First-principles data

crystal, space group, case, functional, remark, substitution energy [eV]
Ru, Fm-3m, "Ni substituting for Ru, 1 in 27", DFT (PBEsol), -, 0.1
Sn2GeSi3N8, C2, "In_Si (site 1 of 2), substitution level 1/6", PW91, doubtful: it includes the strain energy of another functional's geometry, 4.3
ZnS, R3m, "Ga_Zn (site 3 of 4), substitution level 1/16", PET-OMat-S (machine-learned potential), -, 1.0
AgSnSe2, R-3m, "S_Se, substitution level 1/14", PET-OMat-S (machine-learned potential), -, 0.1
Mo2S2SeTe, P3m1, "P_Se, substitution level 1/4", MACE-MPA-0+D3(BJ) (machine-learned potential), -, 1.2
Ga5AlAs6, P3m1, "Hg_Ga (site 5 of 5), substitution level 1/15", PET-OMAD-S (machine-learned potential), -, 1.3
GeSi3C3Sn, P3m1, "Al_Si (next to 1 C), substitution level 1/12", PET-OMAD-S (machine-learned potential), -, 0.0
NbMoS2Se2, P-6m2, "Sb_Nb, substitution level 1/4", MACE-MPA-0 (machine-learned potential), doubtful: it includes the strain energy of another functional's geometry, 4.0
Sc2InAl2N5, R-3m, "Zn substituting for Al, 1 in 8", DFT (PBE), -, 3.7
CdZn2S2Se, Imm2, "Br_Se, substitution level 1/5", MACE-MPA-0 (machine-learned potential), -, 0.1
CuGaI4, I-4, "Sn substituting for Ga, 1 in 5", DFT (PBEsol), doubtful: it includes the strain energy of another functional's geometry, 1.1
wurtzite CdS, P63mc, "Bi substituting for S, 1 in 18", RPBE, -, 3.2
SnSi3, P3m1, "Bi_Sn, substitution level 1/9", SevenNet-0 (machine-learned potential), -, 0.7
Ca2WMoO8, C2, "Zn_Ca (site 1 of 2), substitution level 1/4", DFT (PBEsol), doubtful: it includes the strain energy of another functional's geometry, 5.5
In3Ga2P3As2, Cm, "Pb_In (site 2 of 3), substitution level 1/9", DFT (PBE), doubtful, 1.2
Hf2ZrS5Se, P3m1, "Cl_Se, substitution level 1/4", PBE+D3(BJ), -, -0.6
TiSnSe4, P3m1, "Cl substituting for Se (site 3 of 4), 1 in 16", r²SCAN+D3(BJ), -, -0.8
WHf3Se8, Pmm2, "S_Se (site 2 of 4), substitution level 1/16", PET-MAD-S 1.6 (machine-learned potential), doubtful: it includes the strain energy of another functional's geometry, -0.4
GeSiC2, P-4m2, "Bi_Ge, substitution level 1/8", DFT (r2SCAN), doubtful: it includes the strain energy of another functional's geometry, 4.9
SbSeI, Pnma, "As_Se, substitution level 1/8", PET-OMat-S+D3(BJ) (machine-learned potential), -, 1.1
WMoS2Se2, P3m1, "Cl_S (next to 3 Mo), doped at 1 in 8, biaxially strained by -1.5% in the (0001) plane", PET-OMat-S+D3(BJ) (machine-learned potential), -, 0.5
Ti4Al2CN, P-3m1, "Sn_Al, substitution level 1/8", optB88-vdW, doubtful: it includes the strain energy of another functional's geometry, 0.1
BaPtSi3, I4mm, "La_Ba, substitution level 1/5", DFT (PBE), doubtful: it includes the strain energy of another functional's geometry, -0.8
Cd2SSe, P3m1, "Cu_Cd (next to 1 S and 3 Se), substitution level 1/18", SevenNet-l3i5 (machine-learned potential), -, 1.2